First-principles data

[r2SCAN] S-doped GaSb (F-43m, 6.25% of Sb sites substituted, 1.1×10²¹ cm⁻³), periodically arranged neutral impurities, cell dimensions from r2SCAN+rVV10 for the undoped crystal, no spin-orbit interaction (remark: not checked against measurements): spectral weight kept by the unfolded band (at the Fermi surface) = 51 %, share of the band on S (at the Fermi surface) = 7.9 %, share of the band on the replaced atom before doping (at the Fermi surface) = 3.3 %
[HSE06 on r²SCAN geometries] GaAlAs2 (P-4m2) with Cd on 12.5% of the Al sites (1.4×10²¹ cm⁻³), ordered alloy, periodic array of neutral dopants, at the undoped r2SCAN lattice, no spin-orbit coupling (remark: not checked against measurements): spectral weight kept by the unfolded band (at the Fermi surface) = 69 %, share of the band on Cd (at the Fermi surface) = 6.3 %, share of the band on the replaced atom before doping (at the Fermi surface) = 1.1 %
[r2SCAN] In₂O₃:Pb (Ia-3, [Pb] = 4.8×10²⁰ cm⁻³, 1.56% of In sites), charge-neutral periodic doping, site bonded to 6 oxygen atoms, cell fixed to the undoped r2SCAN lattice, dopant site symmetry 2, no spin-orbit interaction (remark: not checked against measurements; another form is close in energy, and other methods may prefer it): spectral weight kept by the unfolded band (at the Fermi surface) = 61 %, share of the band on Pb (at the Fermi surface) = 17 %, share of the band on the replaced atom before doping (at the Fermi surface) = 0.9 %